Simulation summary

Compound; Symmetry; Case; Functional; Remark; Result
Be-substituted rocksalt MgO (5 Be_Mg per 16-f.u. cell); -; one quasi-random cell, stress-free, space group P1, pseudocubic axes a ≤ b ≤ c, single domain at 0 K and fixed strain; DFT-LDA; "the same calculation in r2SCAN+rVV10 missed its lab check; r2SCAN+rVV10 misses the rise in permittivity seen in real (Be,Mg)O films"; "lowest principal static permittivity 9.30; middle principal static permittivity 10.2; highest principal static permittivity 13.2"
amorphous SiO2 with 4.1 OH per nm²; -; "O atom (in a molecule with no bond to the surface; bonded to C; accepting 2 H bonds from O) of intact adsorbed acetylacetone (enol), coverage 0.69 per nm²"; PBEsol ΔSCF on r²SCAN+rVV10 geometries; "its lab check passed, but had no case like this; one small patch, and a learned potential made the glass; the surface is metastable, as it has a lower form"; "core-level O 1s binding energy (from the vacuum level of the adsorbate-free surface, calibrated to one measured line) 537.69 eV; core-level O 1s binding-energy shift (relative to the substrate's own line) -0.47 eV"
Σ9 (111)/(-1-15)[1-10] asymmetric tilt grain boundary in rock-salt MgO; -; -; r²SCAN; "from thin grains and few k-points, so it can be tenths of an eV off; the two grains' band edges are offset, which narrows the gap"; "highest occupied level relative to the bulk valence band maximum 0.18 eV; lowest empty level relative to the bulk conduction band minimum -1.56 eV"
Si(100)-(2×1):F with one F per dimer atom; -; etch step (*Si)2(*SiF)SiF + MeOH(g) → (*Si)2(*SiF)Si(OCH3) + HF(g) (MeOH replacing F), 1.18 nm² cell; RPBE//r²SCAN+rVV10; r2SCAN+rVV10 missed its lab check on barriers; "activation barrier (from the adsorbed state) 0.90 eV; transition-state energy (relative to the separated reactants) 0.98 eV; reverse barrier (from the adsorbed products) 0.77 eV; overall barrier (largest rise from any state to a later one, desorption included) 0.98 eV"
monoclinic HfO2; P21/c; Br on O's site, on the 4e site with 3 Hf + 1 O neighbours at a mean 2.19 Å; HSE; -; "distance from the Br atom to its nearest neighbour, Hf (charge +1) 2.48 Å; displacement of the Br atom from the lattice site (charge +1) 0.78 Å; distance from the Br atom to its nearest neighbour, Hf (charge 0) 2.49 Å; displacement of the Br atom from the lattice site (charge 0) 0.78 Å"
Si(CH3)3(OH)* on Ru(0001); -; -; optB88-vdW//rev-vdW-DF2; the same calculation in rev-vdW-DF2 missed its lab check on binding energies; "harmonic free energy of adsorption at 10 Pa (200 °C) 0.25 eV; harmonic free energy of adsorption at 10 Pa (300 °C) 0.50 eV; harmonic free energy of adsorption at 10 Pa (400 °C) 0.74 eV"
interstitially dissolved C at the (112)[1-10] symmetric tilt boundary in C11b WSi2; -; one solute atom per 0.82 nm²; r²SCAN; not checked against measurements; segregation energy from an interstitial site in bulk WSi2 (negative if bound) (most stable site) -2.29 eV
non-crystalline Hf2Si2O5N2; -; reaction Si-N + H2O → Si-OH + H-N of one molecule with one Si-N bond, at one 1.78 Å bond picked for a low transition state and for a low product, with the attacked Si bonded to 3 O and 1 N, and the leaving N to 3 Si at angles of 116° and 120° to the bond; r²SCAN on r²SCAN+rVV10 geometries; "barely checked against measurements; a learned potential made the glass; probably about 0.2 eV too low, to judge by coupled cluster on molecules; the search is unsure in glasses with a metal"; "transition-state energy (relative to the free gas and the empty glass) -0.01 eV; activation barrier (from the molecule's lowest state beside the bond) 0.17 eV"
[1-10]-axis Σ11 (113) symmetric tilt CSL boundary with chlorine solute atoms in body-centred cubic molybdenum; -; interstitial, 3.04 solute atoms per nm²; r²SCAN + Landauer transport; "this method missed its lab check on pure metals' clean boundaries; the solute changed the boundary's structure; may not be converged"; "specific resistance added to the clean boundary's 0.399 fΩ m²; specific resistance 1.26 fΩ m²; mean electron reflection probability 60.5 %; Landauer conductance per area 0.4815 ×10¹⁵ S/m²"
amorphous Ga2O3 (a-Ga2O3); -; "Ga atom (bonded to 5 O; 3.85 Å from the defect) at an O vacancy holding one H (charge +1; as H on metal; the missing O was bonded to 3 Ga; nearest metals Ga at 1.7 Å, Ga at 1.9 Å, Ga at 2.1 Å, Ga at 3.3 Å and Ga at 3.4 Å)"; r²SCAN; "not checked against measurements; a learned potential made the glass; without the cell's charged background, about 0.2 eV higher per unit of positive charge; with the core hole its sign may differ"; "initial-state Ga 1s binding-energy shift (relative to its element's mean in the defect-free film) -0.23 eV; initial-state Ga 1s binding-energy shift (relative to the same atom without the defect) 0.12 eV"
clean Ge(111)-2×2 adatom surface; -; "reaction SiH4(g) → SiH3* + H* (dissociative adsorption; SiH3 goes to the Ge rest atom and H to the Ge adatom) at an adatom and the nearest rest atom (bare Ge and bare Ge), 1.66 nm² cell"; r²SCAN+rVV10; not checked against measurements; "adsorption energy before reaction (negative if bound) -0.25 eV; reaction energy (from the separated reactants to the product) -0.90 eV"
a-InGaZnO4 at a low density of 5.24 g/cm³; -; "H atom (neighbours Ga at 1.71 Å (which has 2 O), Ga at 1.77 Å (3 O); nearest O at 2.70 and 2.72 Å) at an O vacancy holding one H (charge 0; as H on metal; the missing O was bonded to 2 Ga and 1 Zn; nearest metals Ga at 1.7 Å, Ga at 1.8 Å, Zn at 3.1 Å, Zn at 3.4 Å and In at 3.8 Å)"; LAK on r²SCAN geometries; "a learned potential made the glass; this form is never the stable one in HSE06"; net s spin on the atom (in its PAW sphere) 0.024 electrons
hydroxylated m-ZrO2(-111) surface (4.5 bridging OH/nm²); -; reaction O-H* + HfCp2Cl2 → O-Hf(C5H5)2Cl* + HCl (HfCp2Cl2 = dichlorobis(cyclopentadienyl)hafnium), 1.33 nm² cell; optB88-vdW//r²SCAN+rVV10; not checked against measurements; reaction energy (from the separated reactants to the separated products) -0.75 eV
bare Cu(111); -; ordered monolayer of the carboxylic acid C9H18O2 (R-COOH → RCOO* + ½ H2, R = octyl), 5.21 molecules per nm², 2 per cell; BEEF-vdW on rev-vdW-DF2 geometries; not checked against measurements; "reaction energy per molecule (from the uncoated surface and the gas, negative if favourable) -0.83 eV; work function of the uncoated surface 4.99 eV"
carbon-doped oxide (SiCOH) with one CH3 for every three Si (amorphous Si30C10O55H30 model); -; reaction Si-O + NH3 → Si-NH2 + H-O of one molecule with one Si-O bond, at one 1.62 Å bond picked for a low transition state, with the attacked Si bonded to 4 O, and the leaving O to 2 Si at an angle of 122° to the bond; PBE0-D3(BJ) on r²SCAN+rVV10 geometries; "not checked against measurements; the glass is a bond-switching model; the starting state may be no true minimum"; energy of the molecule beside the bond before it reacts (relative to the free gas and the empty glass) -0.42 eV
bixbyite In2O3; No. 206; complex formed by a substitutional tin impurity at the indium site and an indium monovacancy (SnIn–VIn), charge -1, spin 1/2, on the In site with 6 O at a mean 2.18 Å and the In site with 6 O at a mean 2.19 Å, about C1 symmetry, nucleus: In with 6 O at 2.12 to 2.23 Å, 4.7 Å from the atom with the most spin; DD-PBE0 on HSE06 geometries; "this charge is never the stable one; the sign means little, as η is near 1"; quadrupole coupling eQVzz/h of ¹¹⁵In -112 MHz
gas-phase dissociation ZnH(SiMe3) → Zn(SiMe3) + H; -; -; ωB97M-V//ωB97X-D3(BJ); not checked against measurements; bond dissociation energy at 0 K 3.23 eV
a-Ga-Zn-O (cation ratio Ga:Zn = 1:1); -; "Ga atom (neighbours O at 1.80, 1.83 and 1.84 Å; nearest metal Ga at 2.60 Å; 1.94 Å from the defect) at an O vacancy (charge +1; the missing O was bonded to 3 Ga; nearest metals Ga at 1.6 Å, Ga at 1.9 Å, Ga at 2.7 Å, Zn at 3.2 Å and Zn at 3.2 Å)"; HSE06 on r²SCAN geometries; "not checked against measurements; a learned potential made the glass; this method's Ga and In couplings were 30 to 70% too small in two measured radicals; the isotropic part lacks core polarization; this form is never the stable one in HSE06"; "isotropic ⁶⁹Ga hyperfine coupling 729 MHz; principal ⁶⁹Ga hyperfine value (smallest in size) 668 MHz; principal ⁶⁹Ga hyperfine value (middle in size) 669 MHz; principal ⁶⁹Ga hyperfine value (largest in size) 849 MHz"
cleavage of bromine from surface-bound AlBr2I, with AlBrI and Br both staying adsorbed, on Al3Ta(110) terminated by aluminum; -; -; optB88-vdW//rev-vdW-DF2; this method puts whole depositions too far uphill; reaction energy (each species adsorbed separately) 0.33 eV
dissociation of MoOCl2 into MoOCl and Cl in the gas phase; -; -; ωB97M-V//ωB97X-D3(BJ); not checked against measurements; bond dissociation energy at 0 K 4.40 eV
•N≡Ga3 center near the SiO2 interface with polar Al0.25Ga0.75N surfaces; -; 0.9 Å into the Al0.25Ga0.75N from interface 2, the N face, (000-1), of Al0.25Ga0.75N against SiO2, total charge 0, reaction: N• + H2 → N-H + H; LC-ωPBE; "one path at one site in one model; not checked against measurements"; reaction energy (final less initial state) -0.52 eV
oxidation of SiH2(OH)–SnH3 (SiGeSn model cluster) at the Si–Sn bond by CH3COOOH(aq); -; 3 further explicit waters, etchant at 1 mol/L, multistep oxidation; ωB97M-V/C-PCM//B3LYP-D4; this method missed its lab check; "Gibbs energy barrier at 25 °C (largest rise from the reactants or any minimum reached first) 85.1 kJ/mol; log10 of the Eyring rate per bond in s⁻¹ (25 °C, 1 mol/L of etchant) -2.1"
gaseous 1,4-C6H4(NH2)2; -; name: 1,4-diaminobenzene; binary-encounter-Bethe (BEB) theory on Hartree-Fock orbitals with an ωB97M-V threshold; not checked against measurements; "total electron-impact ionization cross section at 50 eV 16.4 Å²; total electron-impact ionization cross section at 70 eV 17.4 Å²; total electron-impact ionization cross section at 100 eV 17.0 Å²; total electron-impact ionization cross section at 200 eV 13.6 Å²; total electron-impact ionization cross section at 500 eV 8.00 Å²; total electron-impact ionization cross section at 1000 eV 4.86 Å²"
NH2O⁻-mediated Si–O bond scission in the SiO2 model cluster Si(OSiH3)F2-OSiH3 in water; -; 3 further explicit waters, etchant at 1 mol/L, associative path; ωB97M-V/SMD//B3LYP-D4; this method missed its lab check; "gas-phase electronic part of the Gibbs energy barrier at 25 °C 92.3 kJ/mol; continuum solvation part of the Gibbs energy barrier at 25 °C -25.4 kJ/mol; zero-point part of the Gibbs energy barrier at 25 °C -3.1 kJ/mol; thermal enthalpy part of the Gibbs energy barrier at 25 °C -3.5 kJ/mol; entropic (-TΔS) part of the Gibbs energy barrier at 25 °C 9.7 kJ/mol"